Simulation summary

| crystal | space group | system | method | remark | result |
|---|---|---|---|---|---|
| h-BN | P63/mmc | Be on B's site next to a vacancy of N, at the measured lattice, charge +1, spin 1/2, about Cs symmetry, nucleus: B with 3 N at 1.43 to 1.48 Å, 2.39 Å from the atom with the most spin, mean of 2 alike | HSE06 | this charge is never the stable one; in a test radical the isotropic part was over 25% off the all-electron value | ¹¹B isotropic HFCC 11.5 MHz; dipolar hyperfine coupling T of ¹¹B (A∥ = a<sub>iso</sub> + 2T) 1.71 MHz |
| α-cristobalite SiO<sub>2</sub>(101) surface with 4.9 single silanol groups per nm² | - | band of the bend of OH bonded to Ge (the lower in wavenumber of 2 such; one mode per cell) at the reacting site after the step Ge-O-H* + HfCl4 → Ge-O-HfCl3* + HCl (earlier: GeCl4 binds at O-H and loses Cl as HCl, then H2O replaces the grafted group's Cl with OH, releasing HCl (three times)), lateral cell size 1.6 nm² | PBEsol | not checked against measurements; the product may have lower forms; rough, from few k-points | IR band intensity per simulation cell (sum over both field directions parallel to the surface) 27 km/mol |
| interstitial H in amorphous In-Al-Zn oxide (In:Al:Zn = 3:1:2) | - | mean over samples | HISS + transition-state theory with r2SCAN prefactors | a learned potential made the glass; the activation energy is too high, to judge by measurements on In-Ga-Zn oxides | log₁₀(D / cm² s⁻¹) in charge state +1 at 100 °C -19.4; log₁₀(D / cm² s⁻¹) in charge state +1 at 200 °C -15.5; log₁₀(D / cm² s⁻¹) in charge state +1 at 300 °C -13.0; log₁₀(D / cm² s⁻¹) in charge state +1 at 400 °C -11.3 |
| elementary step HCOOH* ⟶ HCOO* + H* on a Ru(0001) surface precovered with 4-isopropyltoluene at 0.6 nm⁻² | - | 1.59 nm² cell, cymene: p-cymene | rev-vdW-DF2 | this method missed its lab check on clean surfaces' barriers | activation energy from the adsorbed reactant 0.24 eV; E<sub>a</sub> of the reverse step, with the products adsorbed apart as the reference 1.33 eV |
| amorphous indium-gallium oxide (2:1 In:Ga) | - | O atom (bonded to 3 In and 1 Ga; 2.58 Å from the defect) at an O vacancy holding one H (charge +1; as H on metal; the missing O was bonded to 2 In and 1 Ga; nearest metals Ga at 1.9 Å, In at 2.1 Å, In at 2.4 Å, Ga at 3.0 Å and In at 3.1 Å) | r2SCAN | not checked against measurements; a learned potential made the glass; without the cell's charged background, about 0.2 eV higher per unit of positive charge; with the core hole its sign may differ | initial-state contribution to the O 1s binding energy shift from the average over O atoms in the defect-free film 0.48 eV; initial-state chemical shift of the O 1s XPS binding energy from the same atom's defect-free value 0.30 eV |
| HfO<sub>2</sub>(001) (monoclinic, clean surface) | - | N atom (in C10H30N5Ta; bonded to 2 C and Ta, and to Hf of the surface; N-C 1.48 Å, N-Ta 2.70 Å, N-surface Hf 2.25 Å) of reacted Ta(NMe2)5 (split into C8H24N4Ta (on Hf and O) and C2H6N (on Hf)), coverage 0.95 × 10¹⁴ cm⁻² | r2SCAN+rVV10 | the surface is metastable, as it has a lower form; includes a rearrangement of the slab; other products may be lower | height above the topmost non-hydrogen atom of the adsorbate-free surface 1.4 Å |
| wurtzite gallium mononitride | - | manganese substituting for gallium adjacent to a nitrogen monovacancy, charge +1, spin 2, about Cs symmetry, nucleus: Ga with 4 N at 1.94 to 1.98 Å, 3.19 Å from the atom with the most spin, mean of 2 alike | HSE06 | the isotropic part lacks core polarization | ⁶⁹Ga A-tensor eigenvalue of least magnitude 15.5 MHz; ⁶⁹Ga A-tensor eigenvalue of intermediate magnitude 15.9 MHz; ⁶⁹Ga A-tensor eigenvalue of largest magnitude 19.3 MHz |
| V_O close to an interface of Si(001)/SiO<sub>2</sub>/Al-doped HfO<sub>2</sub> | - | 0.8 Å into the amorphous SiO2 from interface 2, the first interface of SiO2 with HfO2, total charge 0, reaction: Si-Si + a free H atom → Si• + H-Si, or a bridge of H | RPBE | one path at one site in one model; may include a change elsewhere in the stack; not checked against measurements | E<sub>TS</sub> − E<sub>FS</sub> 0.80 eV |
| reaction Ni(acac)2(g) + SiH4(g) → NiSi(s) + 2 Hacac(g) + H2(g) | - | Hacac: acetylacetone (enol), acac: acetylacetonate | optB88-vdW//rev-vdW-DF2 | this method missed its lab check, putting depositions too far uphill | electronic energy change of the reaction, ΔE -1.37 eV; Gibbs free energy of reaction at 200 °C and 1 bar partial pressure of each gas -2.05 eV; Gibbs free energy of reaction at 300 °C and 1 bar partial pressure of each gas -2.19 eV; Gibbs free energy of reaction at 400 °C and 1 bar partial pressure of each gas -2.34 eV |
| cubic scandium trialuminide (Al<sub>3</sub>Sc) | Pm-3m | randomly distributed P_Al substitutional defects, concentration 8% on the aluminum sublattice, 5.8 per 100 sites overall, frozen ions, orientationally averaged | r2SCAN + Kubo-Greenwood on PBEsol geometries | - | ρ<sub>res</sub> 40.6 μΩ·cm; concentration-normalised residual resistivity of the defects 7.0 μΩ cm per % of sites |
| anatase titanium(IV) oxide | - | germanium substituting for titanium, total magnetic moment 1 μB for q = +1 and 0 μB for q = 0 | r2SCAN | one charge would lose its carrier to a band; the host also self-traps holes; such energies were too low in their lab check | vertical photoionisation energy for hole release from charge state +1 1.01 eV |
| WSi2 | - | step along [1-11] on the (110) surface, C11b structure, unreconstructed, one layer high, from the vicinal (4 3 -1) surface with terraces 13.7 Å wide, third lowest-energy edge termination in PBEsol at midway chemical potentials, whose least coordinated atom is W with 5 neighbours, with 1 fewer Si atom per period than the crystal and its terraces would have | LDA on rescaled PBEsol geometries | such dipoles came out smaller than the few measured ones | step-induced dipole moment μ per edge repeat (μ > 0 lowers the work function) 0.333 D |
| diamond-cubic germanium | Fd-3m | substitutional sulfur adjacent to a single vacancy, lowest formation energy configuration for each q | HSE06 | the spin is unsure | relaxation volume in charge state 0 -15.4 Å3; rate of change of formation energy with (001) in-plane biaxial tensile strain at charge 0 91 meV/%; strain derivative of the defect formation energy for uniaxial stress along [110] (tensile strain positive), charge state 0, minimum over defect orientations 2 meV/%; dE_f/dε for uniaxial stress ∥ [110] (ε > 0 in tension, q = 0, max. over orientations) 87 meV/% |
| 5-atom Mg nanocluster on a single-layer 1T-PtSe<sub>2</sub> nanosheet | - | lowest-energy geometry found, no chemical reaction with the support | r2SCAN+rVV10 | this method missed its lab check; rests on an intact structure that is metastable against reacting with the surface; the flat form isn't level | average adatom–adatom binding energy per atom of the cluster, isolated-adatom reference (positive = attractive) 0.25 eV; energy cost of splitting off one atom as an isolated adatom 0.36 eV; formation energy per atom with respect to bulk metal 0.58 eV; average binding energy per atom of the supported cluster, free-atom reference (positive = bound) 1.24 eV; fragmentation energy into adsorbed clusters of 3 and 2 atoms 0.95 eV |
| cubic platinum dialuminide (PtAl<sub>2</sub>) | Fm-3m | copper substituting for platinum | r2SCAN | - | net Bader charge of copper -2.95 e; magnetic moment on the Cu atom 0 μ_B; relaxation volume -3.8 Å3; nearest Cu–Al separation 2.51 Å |
| clean GaAs(110) | - | surface Ga atom (bonded to 3 As, and to Cl of the adsorbate; 0.2 Å below the adsorbate-free surface's top heavy atom) beside reacted SiHCl3 (split into Cl2HSi (on As) and Cl (on Ga)), coverage 0.74 × 10¹⁴ cm⁻² | PBEsol ΔSCF on r2SCAN+rVV10 geometries | its lab check passed, but had no case like this; its calibration, in a metal, may not carry over; other products may be lower | Ga 2p3/2 binding energy (referenced to the vacuum level of the adsorbate-free surface, calibrated to one measured line) 1121.81 eV |